crystal	symmetry	system	theory	remark	result
zinc-blende CdTe	-	vacancy-vacancy pair (Va_Cd–Va_Te), charge +2, atom: Te with 1 Te at 2.81 Å and 2 Cd at 2.86 to 2.91 Å, 2.2 Å from the defect	r2SCAN ΔSCF	such values missed their lab check, which had only other elements; less sure, as charge may have moved towards the hole	Te 3d BE shift vs. pristine crystal 0.87 eV; final-state relaxation contribution to the Te 3d BE shift from the perfect-lattice value -0.08 eV
SiH/Si-terminated Mo₃Si(110) with an Cl precoverage of 4.4 nm⁻²	-	cell cross-section 1.35 nm^2	rev-vdW-DF2	-	minimum Si-Si bond length between adsorbate and surface 2.46 angstrom; shortest Si-Mo distance (adsorbate Si, surface Mo) 2.53 angstrom; d_Si–H of the adsorbed species 1.50 angstrom
Hf(CH₃O)₂Cl₂ + CH₃OH → Hf(CH₃O)₃Cl + HCl (gas-phase protonolysis)	-	-	ωB97X-D3(BJ)	-	length of the first reactant's hafnium–chlorine bond undergoing reaction 2.36 angstrom; Hf–Cl Mayer bond order in the first reactant (reacting bond) 1.03; Hirshfeld charge of Hf in the first reactant 0.77 e; H–O interatomic distance for the bond undergoing reaction in the second reactant 0.96 angstrom; Mayer bond order (MBO) of the reactive H–O bond in the second reactant 0.98
a shorted capacitor of wurtzite Ga0.67Sc0.33N (0001) between Re(0001) electrodes	-	8 cation planes thick, ordered alloy with zigzag chains of the rarer cation, hcp Re strained to fit the film, single domain	r2SCAN+rVV10	not checked against measurements	minimum principal strain of the electrode matched to the film (tensile positive) 3.9 %; maximum in-plane principal strain applied to the electrode to match the film (positive for tension) 3.9 %
gaseous SbMe2(NiPr2)	-	name: (diisopropylamido)dimethylantimony	binary-encounter-Bethe (BEB) theory on Hartree-Fock orbitals with an ωB97M-V threshold	not checked against measurements	ionization rate constant K_iz for Maxwellian electrons at T_e = 2 eV 1.1e-15 m³/s; ionization rate constant K_iz for Maxwellian electrons at T_e = 3 eV 7.2e-15 m³/s; ionization rate constant K_iz for Maxwellian electrons at T_e = 5 eV 4.1e-14 m³/s; ionization rate constant K_iz for Maxwellian electrons at T_e = 10 eV 2e-13 m³/s
α-Al2O3	R-3c	W on Al's site, net spin 0 μB at charge -3 and 1 μB at charge -4	r2SCAN meta-GGA	one charge is never the lowest (negative U); a lower electronic state was found; an unsure charge correction; one vibration describes it poorly; a lower state was found; from an extrapolated curve; such values missed their lab check	Huang–Rhys factor on the q = -4 potential energy surface, starting from the q = -3 structure 62
O vacancy with added N near the amorphous HfO₂/amorphous SiO₂ interface (model 2)	-	distance from interface 1 into the amorphous HfO₂: 1.0 Å	TASK	one site in one model; a metastable level in HSE06; includes a wider rearrangement of the stack; the same calculation in HSE06 missed its lab check	(+3/+2) charge transition level above the a-HfO₂ VBM 1.45 eV
five-coordinate site of α-AlF₃(011̄2)	-	reaction Al* + NMe3(g) → Al(NMe3)* at a top Al atom (originally bonded to 5 F), 1.92 nm^2 surface supercell	RPBE//r2SCAN+rVV10	not checked against measurements	ΔE_rxn for the ligand-uptake step -0.36 eV
bare (111) face of Pt	-	one impact of a neutral 4 eV Xe atom, impact at 45° to the surface normal on a slab at 0 K, incoming line at perpendicular distances of 0.89 and 1.11 Å from two uppermost Pt atoms	r2SCAN molecular dynamics	one trajectory, not a mean	kinetic energy of the scattered Xe 2.20 eV; final-to-initial energy ratio of scattered Xe 55.0 %; exit angle of the scattered Xe from the surface normal 46 degrees; angle between the incoming and outgoing velocity vectors of the reflected xenon 89 degrees
atomic H adsorbed on Ru(10-15) precovered with 1.8 dmpd per nm²	-	1.69 nm² cell, dmpd: 2,4-dimethylpentadienyl	rev-vdW-DF2	this method missed its lab check on clean surfaces	formation energy relative to H₂(g) -0.65 eV
Zn on Ta's site in amorphous Ru50Ta50	-	mean over sites	PBEsol on r2SCAN geometries	not checked against measurements; a learned potential made the glass; only 2 sites gave a value; sites were chosen for an easy hop of the host's atom	binding energy to a neighboring Ta vacancy (positive = attractive) 0.01 eV; activation barrier for a jump into an adjacent vacant Ta site 0.14 eV
HfO₂ (amorphous, 6.7 surface OH per nm²)	-	surface Hf atom (bonded to 6 O, and to N of the adsorbate; 3.0 Å below the adsorbate-free surface's top heavy atom) beside the adsorbed product of the step O-Hf(NMe2)3* + H2O → O-Hf(NMe2)2(OH)* + HNMe2 (earlier: Hf(NMe2)4 binds at O-H and loses NMe2 as HNMe2), adsorbate coverage of 0.84 per nm²	HSE06 ΔSCF on r2SCAN+rVV10 geometries	its lab check passed, but had no case like this; one small patch, and a learned potential made the glass; its calibration, in a metal, may not carry over; the product may have lower forms; less sure for a transition metal in a compound	Hf 4f7/2 BE (vs. E_vac of the adsorbate-free surface, one-point calibration to experiment) 21.00 eV
HfB₂	P6/mmm	vacancy-mediated Y diffusion, on the Hf sublattice, in a pair with one Hf vacancy	RPBE on r2SCAN geometries	not checked against measurements; may not be converged with the cell's size	impurity–vacancy binding energy (positive if attractive) -0.15 eV
the gas-phase ligand exchange Sn(CH3)4 + GeH4 → SnH(CH3)3 + GeH3CH3	-	-	ωB97M-V//ωB97X-D3(BJ)	not checked against measurements	activation enthalpy at 298 K relative to the separated reactants on the singlet surface 280.7 kJ/mol
amorphous In-Ga-Zn oxide (In:Ga:Zn = 3:1:1)	-	O atom (bonded to 2 In and 1 Ga; 3.11 Å from the defect) at an O vacancy with one H 3.6 Å away (charge -1; as H on metal; the missing O was bonded to 3 In; the metals nearest to the vacant site are Ga at 1.7 Å, In at 1.7 Å, In at 2.3 Å, In at 3.1 Å and In at 3.1 Å)	r2SCAN meta-GGA	not checked against measurements; a learned potential made the glass; it may ionize in a larger cell; metals trap two of the electrons, and in HSE06 such forms are almost never as stable as charge +1; without the cell's charged background, about 0.2 eV higher per unit of positive charge; with the core hole its sign may differ	O 1s XPS binding energy shift (initial-state approximation) referenced to the mean of all O sites in the defect-free film -0.18 eV; initial-state contribution to the O 1s binding energy shift, referenced to the same atom with no defect present 0.11 eV
OsAl	Pm3̄m	vacancy-mediated Y diffusion, on the Os sublattice, in a pair with one Os vacancy	RPBE on r2SCAN geometries	not checked against measurements; an upper bound; activation energies built on it missed their lab check	migration energy for three-dimensional diffusion 2.63 eV; maximum saddle-point energy of the dopant-moving jumps, with the lowest dopant–vacancy pair as zero 0.93 eV
an extra Na atom in amorphous Y2O3	-	charge +1, mean over cells	r2SCAN meta-GGA	a learned potential made the glass	elastic strain energy of the glass network at the migration transition state 1.08 eV
fcc Co	-	substitutional Pt	RPBE	-	local magnetic moment on the solute atom 0.3 Bohr magnetons; defect-induced change in total magnetic moment -1.6 Bohr magnetons
tetragonal SrTiO₃(001), SrO-ended, hydroxylated and restructured, bearing OH bridged between two Sr as well as lattice OH, with 3.3 OH nm⁻² replaced by Cl	-	reaction OH(surface) + HCl(g) → Cl(surface) + H2O(g), 1.21 nm^2 surface supercell	r2SCAN+rVV10	not checked against measurements	average reaction energy from zero to this coverage -0.97 eV; average reaction energy from 1.7 per nm² to this coverage -0.86 eV
V_Ga near the SiO₂/Al₀.₂₅Ga₀.₇₅N interface on the polar faces of Al₀.₂₅Ga₀.₇₅N	-	3.9 Å into the Al₀.₂₅Ga₀.₇₅N from interface 2 (N-face (0001̄) Al₀.₂₅Ga₀.₇₅N against SiO₂), site bonded to 4 N	r2SCAN meta-GGA	one site in one model; the defect moves or rebonds away from this site; not converged with the cell's size; the same calculation in HSE06 missed its lab check	E(+3/+2) − E_V, with E_V of Al₀.₂₅Ga₀.₇₅N 0.54 eV
Al₂O₃/Al₀.₂₅Ga₀.₇₅N(0001) interface	-	Ga atom (bonded to 3 N at 1.92 to 1.95 Å and 1 S at 2.26 Å; bonded to the added S; 1.7 Å into the Al0.25Ga0.75N from the interface at the N face (000-1) of Al0.25Ga0.75N) at an N dangling bond (backed by two Ga and one Al) with S in place of the N (charge 0; 0.6 Å into the Al0.25Ga0.75N from the interface at the N face (000-1) of Al0.25Ga0.75N) in a stack	PBEsol ΔSCF on HSE06 geometries	atoms' shifts narrowly missed their lab check; one small model of the interface; the glass has partly ordered	ΔE_B(Ga 2p) with respect to the mean E_B inside the Al₀.₂₅Ga₀.₇₅N without the defect 0.24 eV; Ga 2p initial-state shift with respect to the average binding energy in the interior of the Al₀.₂₅Ga₀.₇₅N without the defect 0.34 eV; Ga 2p final-state shift vs. the average peak position in the interior of the pristine Al₀.₂₅Ga₀.₇₅N -0.10 eV
elementary step SiH₃CH₃* → CH₃* + SiH₃* on NiSi(111) (Ni/Si termination) precovered with 1.9 acetylacetonate per nm²	-	1.54 nm² cell, acac: acetylacetonate	r2SCAN+rVV10//rev-vdW-DF2	the same calculation in rev-vdW-DF2 missed its lab check on clean surfaces' barriers; only an estimate, as no saddle converged	energy barrier for the surface reaction from the adsorbed initial state 1.48 eV; reverse reaction barrier with respect to separately adsorbed products 2.58 eV; transition-state energy referenced to the vapour-phase reactant 1.05 eV
(0001) face of GaN with three quarters of its outermost gallium atoms bound to OH and the remainder to H₂O	-	Cl atom (in Cl5Si2; bonded to Si; one of 5 alike) of the adsorbed product of the step O-H* + Si2Cl6 → O-Si(SiCl3)Cl2* + HCl (SiCl3 = trichlorosilyl), adsorbate coverage of 0.95 per nm²	PBEsol ΔSCF on r2SCAN+rVV10 geometries	not checked against measurements; the slab has an unscreened polarization field; the surface is metastable, as it has a lower form; the product may have lower forms	ΔBE(Cl 2p3/2) vs. Cl bonded to Si in Si₂Cl₆(g) -1.78 eV
a free-standing (010) film of 6 cation layers cut from polar orthorhombic (Pca21) Hf0.5Zr0.5O2	-	polar axis c, Hf and Zr in alternate planes, 2×1 cell, bare, doped with 1 Ti for Hf per 53 Å² cell, dopants in the outermost cation layer	r2SCAN on r2SCAN+rVV10 geometries	the same calculation in r2SCAN+rVV10 missed its lab check	energy change on moving Ti from the slab centre to this site (negative if favourable) -0.637 eV per Ti
dissociation of adsorbed AlH₃(N(CH₃)₃) into adsorbed AlH₃ and adsorbed N(CH₃)₃ on Mo(110) with 5.3 Br nm⁻² preadsorbed	-	cell cross-section 1.12 nm^2	harmonic transition-state theory on RPBE//rev-vdW-DF2	the layer rearranges into a higher form than its reference, and a lower one may exist; it may split as it lands; only an estimate, as no saddle converged; may be too fast, as any rise to the separated fragments isn't counted	log10 of the forward rate constant in s⁻¹ at 200 °C 1.4; log10 of the forward rate constant in s⁻¹ at 300 °C 3.7; log10 of the forward rate constant in s⁻¹ at 400 °C 5.3
H₂ adsorbed on the mixed aluminum/nickel-terminated (110) face of NiAl already covered with 14.9 hydrogen atoms per square nanometer	-	cell cross-section 0.94 nm^2	RPBE//rev-vdW-DF2	the same calculation in rev-vdW-DF2 missed its lab check on clean surfaces	adsorption energy (negative values indicate binding) -0.04 eV; ΔΔE_ads vs. clean surface (positive = weaker binding) -0.05 eV
the aqueous oxidation of the Si-Si bond of SiH-Si under the dimer of a nine-atom cage cut from Si(100) and capped with H (a cluster model of silicon) by peracetic acid	-	3 further explicit waters, etchant at 1 mol/L, multistep oxidation	ωB97M-V/SMD//B3LYP-D4	this method missed its lab check	largest free energy barrier at 25 °C measured from the reactants or any preceding minimum 108.4 kJ/mol; lg(k/s⁻¹) per bond from Eyring theory at 25 °C and c(etchant) = 1 mol/L -6.2; log10 of the bimolecular Eyring rate constant per bond (L mol⁻¹ s⁻¹, 25 °C, dilute limit) -6.2
BN	F4̄3m	struck B lattice atom, individual trajectory, 184-atom cell, T = 0 K, struck atom bound to 4 N atoms and given 39.1 eV of kinetic energy, directed about 3° from [111] and 3° from the direction of a bonding partner, N atom 1.6 Å forward along the recoil axis at a lateral offset of 0.1 Å	r2SCAN molecular dynamics	-	potential energy relative to the perfect crystal at 2.13 fs 9.52 eV; potential energy relative to the perfect crystal at 3 fs 21.28 eV; potential energy relative to the perfect crystal at 4.51 fs 17.30 eV; potential energy relative to the perfect crystal at 6.9 fs 10.10 eV; potential energy relative to the perfect crystal at 10.52 fs 20.03 eV; potential energy relative to the perfect crystal at 15.48 fs 25.32 eV
amorphous Ga-Zn-O with Ga:Zn = 1:1	-	O atom (bonded to 2 Ga and 1 Zn; 2.94 Å from the defect) at interstitial H (charge -1; as H on metal; nearest metals Ga at 1.6 Å, Zn at 2.1 Å, Ga at 2.9 Å, Zn at 3.0 Å and Zn at 3.3 Å)	r2SCAN meta-GGA	not checked against measurements; a learned potential made the glass; usually not the lowest form at this charge; without the cell's charged background, about 0.2 eV higher per unit of positive charge; with the core hole its sign may differ	O 1s XPS binding energy shift (initial-state approximation) referenced to the mean of all O sites in the defect-free film 0.17 eV; initial-state contribution to the O 1s binding energy shift, referenced to the same atom with no defect present -0.06 eV
tetragonal rutile SnO₂	-	Ga-Sb pair (Ga_Sn–Sb_Sn), charge +1, spin 1/2, about Cs symmetry, nucleus: O with 1 Ga at 1.99 Å and 2 Sn at 2.07 Å, 2.8 Å from the atom with the most spin, mean of 2 alike	DD-PBE0 on HSE06 geometries	-	¹⁷O A_iso -3.30 MHz; uniaxial hyperfine constant b of the oxygen-17 nucleus (A∥ = a + 2b) -4.76 MHz; C_Q(¹⁷O) 6.61 MHz; spin density integrated over the atom's Voronoi cell 0.025 electrons
CdTe:In (F-43m, N_In = 9.0×10²⁰ cm⁻³, 6.25% of Cd sites)	-	neutral dopant repeated periodically, cell clamped at the dopant-free r2SCAN+rVV10 lattice, SO coupling ignored	HSE06 on r2SCAN geometries	not checked against measurements; a negative gap means that bands overlap; its carriers are neither clearly free nor bound	calculated E_LUMO − E_HOMO of the doped cell over the sampled k-points -0.357 eV
uncovered Al(111) surface	-	reaction NH2* → NH* + H* (ligand's decomposition on a metal; following NH3 → NH2* + H), periodic surface cell, 1.10 nm²	rev-vdW-DF2//r2SCAN+rVV10	not checked against measurements	net energy change on reaction, ΔE -0.30 eV